First-principles data

Calculations on Sr5Mn5O13 [P4/m] with r2SCAN+U yield an energy above competing phases of 6 meV/atom.
Calculations on CaBeC [Pnma] with DFT (r2SCAN) yield an energy above competing phases of 55 meV/atom.
Calculations on MgFeMo$_2$O$_8$ [P2] with r2SCAN+U yield an energy above competing phases of 6 meV/atom.
Calculations on CuCl4 [P21/c] with r2SCAN+rVV10 yield an energy above competing phases of 44 meV/atom.
Calculations on Li2Al2SeSCl4 [C2] with r2SCAN+rVV10 yield an energy above competing phases of 12 meV/atom.
Calculations on Na$_2$LiDyCl$_6$ [R3] with r2SCAN+rVV10 yield an energy above competing phases of 14 meV/atom.
Calculations on Rh$_3$PdAl$_3$ [R-3] with DFT (r2SCAN) yield an energy above competing phases of 46 meV/atom and a states at Fermi level of 0.22 per eV per atom.
With DFT (r2SCAN), we obtain for Na$_3$MgNi$_4$O$_8$ [P2/m] an energy above competing phases of 19 meV/atom and a cohesive energy of 4.45 eV/atom.